Computed values

Calculations on Np(HPO3)2 (space group P-3m1) with r2SCAN+rVV10 yield a mean Bader basin volume V_Bader of Np of 16.8 Å3, a mean Bader basin volume V_Bader of H of 9.9 Å3, a mean Bader basin volume V_Bader of P of 3.6 Å3 and a mean Bader basin volume V_Bader of O of 17.4 Å3.
With r2SCAN+U, we obtain for PbCo(PO4)2 (space group C2/m) a mean Bader basin volume V_Bader of Pb of 13.5 Å3, a mean Bader basin volume V_Bader of Co of 9.5 Å3, a mean Bader basin volume V_Bader of P of 2.9 Å3 and a mean Bader basin volume V_Bader of O of 14.3 Å3.
With r2SCAN+rVV10, we obtain for LiTl3Np2S6 (space group C2/m) a mean Bader basin volume V_Bader of Li of 4.2 Å3, a mean Bader basin volume V_Bader of Tl of 29.3 Å3, a mean Bader basin volume V_Bader of Np of 19.0 Å3 and a mean Bader basin volume V_Bader of S of 29.2 Å3.
Calculations on Yb2MnH6 (space group Fm-3m) with DFT-r2SCAN yield a mean Bader basin volume V_Bader of Yb of 14.4 Å3, a mean Bader basin volume V_Bader of Mn of 10.9 Å3 and a mean Bader basin volume V_Bader of H of 7.0 Å3.
Calculations on Yb3TaO6 (space group C2/m) with DFT-r2SCAN yield a mean Bader basin volume V_Bader of Yb of 14.1 Å3, a mean Bader basin volume V_Bader of Ta of 9.0 Å3 and a mean Bader basin volume V_Bader of O of 13.6 Å3.
With DFT-r2SCAN, we obtain for Li4Y3PaSe8 (space group R-3m) a mean Bader basin volume V_Bader of Li of 4.1 Å3, a mean Bader basin volume V_Bader of Y of 15.2 Å3, a mean Bader basin volume V_Bader of Pa of 21.7 Å3 and a mean Bader basin volume V_Bader of Se of 36.2 Å3.
With r2SCAN+rVV10, we obtain for Rb2RuCl6 (space group Fm-3m) a mean Bader basin volume V_Bader of Rb of 26.1 Å3, a mean Bader basin volume V_Bader of Ru of 12.4 Å3 and a mean Bader basin volume V_Bader of Cl of 28.5 Å3.